Calculated properties

## a-SiO2 (4.1 OH/nm²), reaction O-[C5H13O2Si]* + Hf(NMe2)4 → O-Hf(NMe2)3* + [C5H13O2Si]NMe2 (Hf(NMe2)4 = tetrakis(dimethylamido)hafnium) at a full inhibitor layer of trimethoxy(propyl)silane (bound by Si(nPr)(OMe)3 + H* → SiC5H13O2* + CH4O; 2.8 per nm²), less one molecule per cell,, surface cell area 1.45 nm², p = 10 Pa
transition-state theory on rev-vdW-DF2//r²SCAN+rVV10 results
remark: not checked against measurements; an unconfirmed saddle; one patch of a glass that a learned potential made; the slab has a lower form; with estimated vibrations
log10[k(250 °C)/s⁻¹] for the adsorbed precursor state reacting: -10.5